Computed values

amorphous HfO2 with 6.7 OH per nm², reaction O-H* + HfCp(OMe)3 → O-Hf(C5H5)(OMe)2* + MeOH (HfCp(OMe)3 = (cyclopentadienyl)trimethoxohafnium) at a full inhibitor layer of butanethiol (bound by BuSH + OH* → C4H9S* + H2O; 3.3 per nm²), 1.19 nm² cell, gas at 10 Pa by transition-state theory on ωB97M-V//r2SCAN+rVV10 (remark: not checked against measurements; a surface atom is drawn up, over an unknown barrier; an unconfirmed saddle; one patch of a glass that a learned potential made; with estimated vibrations) → log10(net TOF / s⁻¹) at 150 °C, without competing reactions -11.8, log10(net TOF / s⁻¹) at 250 °C, without competing reactions -10.6, log10(net TOF / s⁻¹) at 350 °C, without competing reactions -10.0